Simulation summary

## initially clean Al(111) surface with F at a coverage of 29.0 × 10¹⁴ cm⁻², recoil ejection of Al from the surface, kick along the outward normal to the Al atom, which has 6 Al-F and 3 Al-Al bonds to the surface and lies 0.98 Å below the highest atom, 0.83 nm² cell at 0 K
DFT (r2SCAN) results
mean length of its Al-F bonds to the surface (before the kick): 1.82 Å
mean length of its Al-Al bonds to the surface (before the kick): 2.82 Å
Bader charge of the kicked Al (before the kick): 2.55 e
mean Bader charge of the Al bonded to it (before the kick): 2.55 e
mean Bader charge of the F bonded to it (before the kick): -0.86 e